Simulation summary

According to DFT (r2SCAN), Li$_{5}$GaGe$_{2}$O$_{8}$(1 0 -1) surface (space group P2$_{1}$) has a surface energy γ of 0.93 J m-2.